Simulation summary

r2SCAN predicts that tetragonal Ag2ZnSe4 in I4_1/a, no. 88 has a volume of 21.9 Å³ per atom.

PET-MAD-S 1.6 (machine-learned potential) predicts that trigonal InAlMo2O8 in P-3m1, no. 164 has a volume of 16.2 Å³ per atom.